Simulation summary

* Nb2Ba2Se2OF2 (space group #139): HSE06 hybrid DFT bulk modulus 82 GPa